[LAK on r²SCAN geometries] In-Ga-Zn oxide (amorphous, 1:3:6 metal atomic ratio), In atom (neighbours O at 2.12, 2.13, 2.18, 2.24, 2.25 and 2.33 Å; nearest metal Zn at 2.94 Å; 4.27 Å from the defect) at an O vacancy (charge +1; the missing O was bonded to 1 Ga and 3 Zn; nearest metals Ga at 1.7 Å, Zn at 2.1 Å, Zn at 2.4 Å, Zn at 2.7 Å and Zn at 3.3 Å) (remark: a learned potential made the glass; this form is never the stable one in HSE06): integrated s spin density within the atom's PAW sphere = 0.003 electrons, atomic p spin population (PAW sphere) = 0.002 electrons, net spin of d character in the atom's projector augmented-wave sphere = 0.001 electrons
[HSE06 on r²SCAN geometries] InGaZnO4 in the amorphous state, In atom (neighbours O at 2.09, 2.11, 2.17, 2.19 and 2.24 Å; nearest metal Ga at 2.93 Å; 2.75 Å from the defect) at interstitial H (charge 0; as H on metal; nearest metals Zn at 1.7 Å, Ga at 2.4 Å, In at 2.7 Å, Zn at 2.8 Å and Ga at 2.9 Å) (remark: a learned potential made the glass; the structure isn't a minimum in HSE06; this form is never the stable one in HSE06): integrated s spin density within the atom's PAW sphere = -0.002 electrons, atomic p spin population (PAW sphere) = -0.002 electrons, net spin of d character in the atom's projector augmented-wave sphere = -0.001 electrons
[HSE06 on r²SCAN geometries] amorphous GaZnO_x (Ga/Zn = 1/5), Zn atom (neighbours O at 1.88, 1.93 and 1.98 Å; H at 1.59 Å; nearest metal Ga at 2.97 Å; 1.59 Å from the defect) at interstitial H (charge 0; as H on metal; nearest metals Zn at 1.6 Å, Zn at 1.7 Å, Zn at 2.6 Å, Zn at 2.7 Å and Ga at 3.3 Å) (remark: a learned potential made the glass; the structure isn't a minimum in HSE06; this form is never the stable one in HSE06): integrated s spin density within the atom's PAW sphere = 0.002 electrons, atomic p spin population (PAW sphere) = 0.019 electrons, net spin of d character in the atom's projector augmented-wave sphere = 0.074 electrons
[DFT-r2SCAN] amorphous GaZnO_x (Ga/Zn = 1/1), O atom (neighbours Zn at 1.89 Å (which has 3 O), Zn at 1.95 Å (4 O), Zn at 1.96 Å (4 O), Zn at 2.06 Å (4 O); 2.47 Å from the defect) at interstitial H (charge 0; as H on metal; nearest metals Zn at 1.8 Å, Zn at 1.9 Å, Zn at 2.2 Å, Zn at 2.6 Å and Zn at 2.8 Å) (remark: a learned potential made the glass; the structure isn't a minimum in HSE06; this form is never the stable one in HSE06): integrated s spin density within the atom's PAW sphere = 0.003 electrons, atomic p spin population (PAW sphere) = 0.117 electrons